DFT results

compound  space group  case  functional  remark  result
clean Si(001)-2×1 with rebonded SB steps  -  reaction Si2H6(g) → Si2H5* + H* (dissociative adsorption) at two neighbouring rebonded atoms at a step's foot (bare Si and bare Si), 4.73 nm² cell  HSE06-D3(BJ)//r2SCAN+rVV10  r2SCAN+rVV10 missed its lab check on barriers; a structure isn't fully relaxed; the steps were kept buckled, though a level form with spins is lower in some methods  energy barrier of the reverse step 1.99 eV
amorphous In-Ga-Zn oxide (In:Ga:Zn = 4:1:1)  -  In atom (neighbours O at 2.12, 2.14, 2.18, 2.19, 2.20 and 2.28 Å; nearest metal In at 3.13 Å; 2.72 Å from the defect) at interstitial H (charge 0; as H on metal; nearest metals Zn at 1.7 Å, In at 2.7 Å, In at 2.7 Å, In at 2.8 Å and In at 3.0 Å)  HSE06 on r2SCAN geometries  a learned potential made the glass; this method's Ga and In couplings were 30 to 70% too small in two measured radicals; the isotropic part lacks core polarization; this form is never the stable one in HSE06  ¹¹⁵In isotropic hyperfine coupling constant -69.0 MHz; ¹¹⁵In hyperfine interaction along the principal axis of weakest coupling -66.8 MHz; ¹¹⁵In A-tensor principal value (middle by absolute value) -68.4 MHz; largest-magnitude eigenvalue of the In-115 hyperfine matrix -71.9 MHz
coherent rutile TiO2/SnO2 multilayer with periodic (100) stacking  -  2 and 1 cation planes in turn, stress-free, space group Pnn2, the ideal rutile cell's axes  r2SCAN+rVV10  not checked against measurements; the rutile cell can't hold a distortion that may lower it; functionals disagree on how polar it is; undoped rutile TiO2 comes out much too soft  mean polar displacement Δ_Ti along a 0.000 angstrom; site-averaged Ti polar displacement δ_b 0.000 angstrom; average polar displacement of Ti along c 0.080 angstrom
tetragonal rutile stannic oxide  -  (H_i + V_Sn) complex, charge -3, C1 but nearly Cs symmetry, local vibrational mode: the 3rd highest of 3 found about its light atoms, mostly of atoms other than the defect's H, in a phonon gap  r²SCAN  its lab check passed, but had no case like this; further local modes may be missing  harm. freq. 419 cm-1; ω_harm (defect H → D) 413 cm-1
CH3Cl(ads) → CH3(ads) + Cl(ads) on Si-terminated tetragonal WSi2(112)  -  -  harmonic transition-state theory on RPBE//rev-vdW-DF2  -  log10 of the forward rate constant in s⁻¹ at 200 °C 4.7; log10 of the forward rate constant in s⁻¹ at 300 °C 6.0; log10 of the forward rate constant in s⁻¹ at 400 °C 6.8; log10 of the backward rate constant in site⁻¹ s⁻¹ at 300 °C and unit coverages -14.7; log10 of the reactive sticking coefficient at 300 °C -9.4
MoO(OH)Cl2(a) → MoOCl2(a) + OH(a) at the Si-terminated MoSi2(112) surface, tetragonal polymorph  -  -  harmonic transition-state theory on r2SCAN+rVV10//rev-vdW-DF2  the same calculation in rev-vdW-DF2 missed its lab check on barriers  log10 of the forward rate constant in s⁻¹ at 200 °C 11.8; log10 of the forward rate constant in s⁻¹ at 300 °C 12.0; log10 of the forward rate constant in s⁻¹ at 400 °C 12.1; log10 of the backward rate constant in site⁻¹ s⁻¹ at 300 °C and unit coverages 5.1
CaZnSn  P63mc  after r2SCAN structural relaxation  r²SCAN  -  average Fermi velocity 5.76 ×10⁵ m/s
silanol-terminated SiO2 (α-cristobalite, (101) face) with 4.9 single ≡Si–OH sites per nm²  -  O atom (in C6H20HfN3O3Zr; bonded to Hf and Zr) of the adsorbed product of the step Hf-O-H* + Zr(NMe2)4 → Hf-O-Zr(NMe2)3* + HNMe2 (earlier: HfCl4 binds at O-H and loses Cl as HCl, then H2O replaces the grafted group's Cl with OH, releasing HCl (three times)), at a coverage of 0.61/nm²  r2SCAN ΔSCF on r2SCAN+rVV10 geometries  its lab check passed, but had no case like this; the product may have lower forms  O 1s core-level binding energy (CLBE, from the surface's pre-adsorption vacuum level, aligned to one measured peak) 535.48 eV; O 1s CLS relative to the substrate component -2.49 eV; O 1s initial-state shift vs. the substrate line -1.24 eV; O 1s XPS shift due to final-state effects, measured from the substrate's own peak -1.25 eV